Simulation summary

revPBE predicts that ordered In0.5Al0.5Bi [P-4m2, no. 115] (biaxially strained by +0.8% in the (001) plane) has an E_strain of 0.622 meV per atom and a direction-averaged in-plane stress σip (positive for tension) of 0.388 GPa.